rhombohedral boron nitride (R$\bar{3}$m) by optB86b-vdW -> magnetic moment 0.00 μB per atom
orthorhombic stannic sulfide (Pmmn) by HSE06+D3 -> magnetic moment 0.00 μB per atom
Ba2H2Te (P-3m1) by r2SCAN+rVV10 -> magnetic moment 0.00 μB per atom
PbFCl-type calcium fluoride bromide by vdW-DF3-opt2 -> magnetic moment 0.00 μB per atom
trigonal Na$_{2}$Ca$_{2}$N (P$\bar{3}$m1) by optB86b-vdW -> magnetic moment 0.00 μB per atom
trigonal Sr$_{2}$MgH$_{6}$ (P$\bar{3}$m1) by rev-vdW-DF2 -> magnetic moment 0.00 μB per atom
C54 titanium digermanide (Fddd) by DFT (r2SCAN) -> magnetic moment 0.00 μB per atom
tetragonal NaSmMnO$_{4}$ (I4mm) by DFT (r2SCAN) (remark: 4f moments left out) -> magnetic moment 0.00 μB per atom
W2Se3S (P-6m2) by r2SCAN+D4 -> magnetic moment 0.00 μB per atom
orthorhombic Rb$_{3}$TaO$_{4}$ (Pmmn) by DFT (r2SCAN) -> magnetic moment 0.00 μB per atom
orthorhombic CaMg$_{2}$Au (Pnma) by DFT (r2SCAN) -> magnetic moment 0.00 μB per atom
cubic Bi$_{12}$PoO$_{20}$ (I23) by DFT (r2SCAN) -> magnetic moment 0.00 μB per atom
hexagonal KInCl$_{3}$F (P6$_{3}$22) by DFT (r2SCAN) -> magnetic moment 0.00 μB per atom
orthorhombic K$_{2}$ReP$_{2}$ (Ibam) by r2SCAN+rVV10 (remark: the magnetic order is undecided) -> magnetic moment 0.07 μB per atom
hexagonal Li$_{2}$Ag (P6/mmm) by DFT (r2SCAN) -> magnetic moment 0.00 μB per atom
tetragonal LaAlN$_{2}$ (P4/nmm) by DFT (r2SCAN) -> magnetic moment 0.00 μB per atom
monoclinic CsCu$_{3}$Te$_{2}$ (C2/m) by DFT (r2SCAN) -> magnetic moment 0.00 μB per atom
rhombohedral GaBN$_{2}$ (R$\bar{3}$m) by hybrid DFT (HSE06) -> magnetic moment 0.00 μB per atom
tetragonal NiAlSi$_{2}$P$_{4}$ (I$\bar{4}$2m) by DFT (r2SCAN) -> magnetic moment 0.00 μB per atom
SrGeC3 (P6/mmm) by DFT (r2SCAN) -> magnetic moment 0.00 μB per atom
tetragonal Mn$_{2}$Ir$_{4}$P (I4/mmm) by DFT (r2SCAN) -> magnetic moment 0.00 μB per atom
KBa3Bi4O12 (Pmm2) by DFT (r2SCAN) -> magnetic moment 0.00 μB per atom
MAX-phase Ta$_{2}$GaC by DFT (r2SCAN) -> magnetic moment 0.00 μB per atom
orthorhombic LuIrSi (Pnma) by DFT (PBE) -> magnetic moment 0.00 μB per atom